| crystal | space group | functional | enthalpy of formation [eV atom⁻¹] |
|---|---|---|---|
| hafnium germanate | C2 | HSEsol | -2.75 |
| ordered ZrNbSi₂SbSe₀.₅S₀.₅ | P4mm | r²SCAN | -0.85 |